Simulation summary

PbHg4SeTe4 (R3m) / GGA-PBEsol / enthalpy of formation: -0.13 eV per atom
trigonal MgCdHgS3 (P3m1, No. 156) / GGA-PBEsol / atomic volume: 24.2 Å^3/atom